Calculated properties

formula & space group & method & remark & result \\
\hline
BiGa2IrO8 (bismuth gallium iridium oxide) & Cmmm & r²SCAN & - & elastic stiffness C44 121 GPa; elastic stiffness C55 77.4 GPa; elastic stiffness C66 39.2 GPa \\
C11H15NO2 & P21 & r²SCAN+rVV10 & - & elastic stiffness C44 9.9 GPa; elastic stiffness C55 5.7 GPa; elastic stiffness C66 3.0 GPa; elastic stiffness C15 2.6 GPa; elastic stiffness C25 1.5 GPa; elastic stiffness C35 -3.0 GPa \\
Sr8Cu3In4N5 & Immm & r²SCAN & - & elastic stiffness C44 31.4 GPa; elastic stiffness C55 30.2 GPa; elastic stiffness C66 25.7 GPa \\
C8H10FeO4 & P-1 & r²SCAN+rVV10 & - & elastic stiffness C11 49.8 GPa; elastic stiffness C12 9.6 GPa; elastic stiffness C13 9.7 GPa; elastic stiffness C22 40.8 GPa; elastic stiffness C23 11.0 GPa; elastic stiffness C33 27.7 GPa \\
Ho2Ni2Al intermetallic & Immm & r²SCAN & - & elastic stiffness C11 167 GPa; elastic stiffness C12 68.8 GPa; elastic stiffness C13 84.3 GPa; elastic stiffness C22 172 GPa; elastic stiffness C23 58.1 GPa; elastic stiffness C33 145 GPa \\
Zr4Zn2N & Fd-3m & r²SCAN & - & elastic stiffness C11 226 GPa; elastic stiffness C12 90.2 GPa; elastic stiffness C44 48.8 GPa \\
stannite-type GaZn2CuSe4 & - & r²SCAN & - & elastic stiffness C11 93.0 GPa; elastic stiffness C12 54.2 GPa; elastic stiffness C13 54.6 GPa; elastic stiffness C33 93.5 GPa; elastic stiffness C44 42.6 GPa; elastic stiffness C66 43.0 GPa \\
C6H4F2 (difluorobenzene) & P21/c & r²SCAN+rVV10 & - & elastic stiffness C46 -1.1 GPa \\
La3Au4Zn2 intermetallic & Amm2 & r²SCAN & - & elastic stiffness C44 25.0 GPa; elastic stiffness C55 31.3 GPa; elastic stiffness C66 32.0 GPa \\
C10H8N2O6V2Zn & P-1 & r²SCAN+rVV10 & - & elastic stiffness C11 59.2 GPa; elastic stiffness C12 14.4 GPa; elastic stiffness C13 18.7 GPa; elastic stiffness C22 37.3 GPa; elastic stiffness C23 14.6 GPa; elastic stiffness C33 35.5 GPa \\
C8H8Cl2CoN4 & I4122 & r²SCAN+rVV10 & - & elastic stiffness C11 28.8 GPa; elastic stiffness C12 8.5 GPa; elastic stiffness C13 21.9 GPa; elastic stiffness C33 61.2 GPa; elastic stiffness C44 14.8 GPa; elastic stiffness C66 10.2 GPa \\
C8H22MnSi2 & P-1 & r²SCAN+rVV10 & - & elastic stiffness C44 6.2 GPa; elastic stiffness C55 6.6 GPa; elastic stiffness C66 4.6 GPa; elastic stiffness C14 0.7 GPa; elastic stiffness C15 -0.5 GPa; elastic stiffness C16 -0.2 GPa \\
Y3SnB (yttrium tin boride) & Pm-3m & r²SCAN & - & elastic stiffness C11 158 GPa; elastic stiffness C12 24.4 GPa; elastic stiffness C44 50.0 GPa \\
Co2PdPt9 intermetallic & P4/mmm & r²SCAN & - & elastic stiffness C11 332 GPa; elastic stiffness C12 206 GPa; elastic stiffness C13 199 GPa; elastic stiffness C33 337 GPa; elastic stiffness C44 109 GPa; elastic stiffness C66 116 GPa \\
YIn2Ga & P4/mmm & r²SCAN & - & elastic stiffness C11 111 GPa; elastic stiffness C12 42.8 GPa; elastic stiffness C13 43.8 GPa; elastic stiffness C33 97.4 GPa; elastic stiffness C44 28.0 GPa; elastic stiffness C66 35.7 GPa \\
alpha-gold monoselenide & - & r²SCAN+rVV10 & - & elastic stiffness C11 49.7 GPa; elastic stiffness C12 49.0 GPa; elastic stiffness C13 9.4 GPa; elastic stiffness C22 124 GPa; elastic stiffness C23 8.9 GPa; elastic stiffness C33 68.2 GPa \\
ZnAuO2 (zinc gold oxide) & R-3m & r²SCAN & - & elastic stiffness C11 162 GPa; elastic stiffness C12 113 GPa; elastic stiffness C13 111 GPa; elastic stiffness C33 501 GPa; elastic stiffness C44 31.9 GPa; elastic stiffness C14 2.1 GPa \\
Sc4FeAl3 intermetallic & P4/mmm & r²SCAN & - & elastic stiffness C11 105 GPa; elastic stiffness C12 74.5 GPa; elastic stiffness C13 70.7 GPa; elastic stiffness C33 94.1 GPa; elastic stiffness C44 59.8 GPa; elastic stiffness C66 86.7 GPa \\
Bi2Y4AsP & P2/m & r²SCAN+rVV10 & - & elastic stiffness C11 127 GPa; elastic stiffness C12 37.1 GPa; elastic stiffness C13 52.1 GPa; elastic stiffness C22 127 GPa; elastic stiffness C23 52.3 GPa; elastic stiffness C33 120 GPa \\
CaBi2O4 (calcium bismuth oxide) & C2/c & r²SCAN & - & elastic stiffness C11 55.1 GPa; elastic stiffness C12 17.1 GPa; elastic stiffness C13 18.1 GPa; elastic stiffness C22 47.5 GPa; elastic stiffness C23 25.5 GPa; elastic stiffness C33 72.8 GPa \\
PdLa8As3Te4 & R-3m & r²SCAN+rVV10 & - & elastic stiffness C11 105 GPa; elastic stiffness C12 36.7 GPa; elastic stiffness C13 46.5 GPa; elastic stiffness C33 89.5 GPa; elastic stiffness C44 45.0 GPa; elastic stiffness C14 -16.8 GPa \\
ScHfZrIn intermetallic & P4/nmm & r²SCAN & - & elastic stiffness C11 132 GPa; elastic stiffness C12 78.1 GPa; elastic stiffness C13 61.8 GPa; elastic stiffness C33 125 GPa; elastic stiffness C44 51.8 GPa; elastic stiffness C66 74.5 GPa \\
Ta5Mn4P4 (tantalum manganese phosphide) & I4/m & r²SCAN & - & elastic stiffness C16 -3.1 GPa \\
Fe4Ge (iron germanide) & P-1 & r²SCAN & - & elastic stiffness C11 260 GPa; elastic stiffness C12 127 GPa; elastic stiffness C13 114 GPa; elastic stiffness C22 274 GPa; elastic stiffness C23 97.3 GPa; elastic stiffness C33 293 GPa \\
NiP4O11 (nickel ultraphosphate) & P-1 & r²SCAN+U & - & elastic stiffness C11 103 GPa; elastic stiffness C12 4.7 GPa; elastic stiffness C13 13.6 GPa; elastic stiffness C22 104 GPa; elastic stiffness C23 18.5 GPa; elastic stiffness C33 90.0 GPa \\
Ca2Mg3Pt2In intermetallic & Cm & r²SCAN & - & elastic stiffness C11 77.9 GPa; elastic stiffness C12 40.0 GPa; elastic stiffness C13 37.8 GPa; elastic stiffness C22 88.0 GPa; elastic stiffness C23 53.5 GPa; elastic stiffness C33 90.9 GPa \\
Co5Al intermetallic & P-62m & r²SCAN & - & elastic stiffness C11 317 GPa; elastic stiffness C12 191 GPa; elastic stiffness C13 107 GPa; elastic stiffness C33 381 GPa; elastic stiffness C44 73.4 GPa \\
HfP2S6 & R3 & r²SCAN+rVV10 & - & elastic stiffness C11 70.5 GPa; elastic stiffness C12 20.4 GPa; elastic stiffness C13 2.0 GPa; elastic stiffness C33 29.2 GPa; elastic stiffness C44 7.7 GPa; elastic stiffness C14 -0.5 GPa \\
Ag3InZrTe4 (silver indium zirconium telluride) & P-43m & r²SCAN+rVV10 & elastically unstable & elastic stiffness C11 43.3 GPa; elastic stiffness C12 25.4 GPa; elastic stiffness C44 -7.0 GPa \\
orthorhombic strontium hafnate & Pnma & r²SCAN & - & elastic stiffness C44 94.0 GPa; elastic stiffness C55 101 GPa; elastic stiffness C66 99.6 GPa \\
C9H8N4 & P42/n & r²SCAN+rVV10 & - & elastic stiffness C11 15.2 GPa; elastic stiffness C12 12.2 GPa; elastic stiffness C13 6.4 GPa; elastic stiffness C33 17.5 GPa; elastic stiffness C44 4.4 GPa; elastic stiffness C66 8.9 GPa \\
LaCoRuP2 (lanthanum cobalt ruthenium phosphide) & I-4m2 & r²SCAN & - & elastic stiffness C11 276 GPa; elastic stiffness C12 98.3 GPa; elastic stiffness C13 86.0 GPa; elastic stiffness C33 154 GPa; elastic stiffness C44 47.9 GPa; elastic stiffness C66 121 GPa \\